Calculated properties

With HSE06, we obtain for a regular Si atom (as a self-trapping site) near the interface of SiO2 on the polar faces of 4H-SiC (model 3) (1.9 Å into the amorphous SiO2 from interface 2, the C face, (000-1), of 4H-SiC against SiO2, at a site bonded to 4 O, Fermi level at the VBM of 4H-SiC) (remark: one site in one model; not checked against measurements) a formation energy referenced to the neutral as-built site, charge state 0 of 0.00 eV.
With r2SCAN, we obtain for a regular N atom (as a self-trapping site) near the interface of SiO2 on Si3N4 (3.1 Å into the amorphous Si3N4 from interface 1, at a site bonded to 3 Si, Fermi level at the VBM of amorphous Si3N4) (remark: one site in one model; not checked against measurements) a formation energy referenced to the neutral as-built site, charge state 0 of 0.00 eV, a formation energy referenced to the neutral as-built site, charge state -1 of 2.61 eV and a formation energy referenced to the neutral as-built site, charge state -2 of 5.89 eV.